First-principles data

4H-SiC (P63mc), B on C's site next to Mg on Si's site, 4H polytype, charge -2, spin 1/2, on the quasi-cubic site of C and the quasi-cubic site of Si, about C3v symmetry, nucleus: Si with 4 C at 1.82 to 1.91 Å, 4.95 Å from the atom with the most spin, mean of 3 alike by DFT-HSE06 (remark: the isotropic part lacks core polarization) -> isotropic hyperfine interaction with the ²⁹Si nucleus -2.75 MHz, ²⁹Si dipolar hyperfine coupling T (A∥ = a_iso + 2T) -0.73 MHz
silicon, Sb_Si-Te_Si complex, charge 0, spin 1/2, about C3v symmetry, nucleus: Si with 4 Si at 2.35 to 2.36 Å, 5.72 Å from the atom with the most spin, mean of 6 alike by DD-PBE0 on HSE06 geometries (remark: the cell is far too small for this state; the isotropic part lacks core polarization) -> isotropic hyperfine interaction with the ²⁹Si nucleus -20.9 MHz, ²⁹Si dipolar hyperfine coupling T (A∥ = a_iso + 2T) -0.31 MHz